With rev-vdW-DF2//r2SCAN+rVV10, we obtain for the reaction O-SiH2I* + O3 → O-SiHI(OOOH)* (oxidant's insertion; following O-H* + SiH2I2 → O-SiH2I* + HI; the grafted Si is bonded to one O of the surface) on α-cristobalite SiO2(101) with 4.9 single Si-OH groups per nm² (A = 1.63 nm² per surface cell) (remark: not checked against measurements) an adsorption energy of the reactant before it reacts (negative values mean binding) of -0.40 eV and a reaction energy ΔE, separated reactants → product of -3.44 eV.